Calculations on Br replacing Se (site 1 of 2) in tetragonal La<sub>5</sub>AlSe<sub>8</sub> (I-4, #82) (1 in 16) with hybrid DFT (HSE06) yield a substitution energy E<sub>sub</sub> of 0.88 eV.
Calculations on Ag2CuSnSe4 (I-4) with r²SCAN+SOC yield a mean density of states in a window of roughly ±0.4 eV centred on E<sub>F</sub> of 0.542 states/eV per atom.
Calculations on hexagonal MgCu<sub>3</sub>Zn<sub>2</sub> (10-10) (P6<sub>3</sub>/mmc, #194) (10.8 Å film) with WC yield a vacuum work function of 3.78 eV.
With LAK, we obtain for orthorhombic Li<sub>9</sub>BiSb<sub>2</sub> (001) (Immm, #71) (6.9 Å film) a calculated energy gap of 0.64 eV.
With r²SCAN+D3(BJ)-ATM, we obtain for P replacing O in monoclinic La<sub>2</sub>C<sub>2</sub>N<sub>4</sub>O (C2/c, #15) (1 in 6) a cell spin magnetic moment of 1 μ_B and a largest local magnetic moment (spin contribution) of 0.529 μ_B.
Calculations on trigonal Ti<sub>4</sub>CSb<sub>2</sub>P (P-3m1, #164) with DFT (r2SCAN) yield a mean density of states in a window of roughly ±0.4 eV centred on E<sub>F</sub> of 0.596 states/eV per atom.
Calculations on KReClF5 (I4mm) with DFT (r2SCAN) yield a mean atomic volume of 24.9 Å^3/atom.
Calculations on Ru replacing Fe in tetragonal FePd<sub>2</sub>Au (P4/mmm, #123) (1 in 8) with MS-B86bl yield a mean density of states in a window of roughly ±0.4 eV centred on E<sub>F</sub> of 0.661 states/eV per atom, a near-E<sub>F</sub> spin polarization of -33.50 %, a cell spin magnetic moment of 27.39 μ_B and a largest local magnetic moment (spin contribution) of 3.332 μ_B.